DFT results

## Ba2SiSe5 (space group Cm)
r2SCAN+rVV10 results
elastic tensor component C11: 51.4 GPa
elastic tensor component C12: 24.0 GPa
elastic tensor component C13: 25.1 GPa
elastic tensor component C22: 72.0 GPa
elastic tensor component C23: 12.7 GPa
elastic tensor component C33: 49.4 GPa